formula & space group & case & method & E$_{vac}$ − E$_{CBM}$ [eV] \\
\hline
BeCdO$_2$ & I-42d, #122 & (110)-oriented surface, 4.9 Å thick layer & r2SCAN+rVV10 & 3.63 \\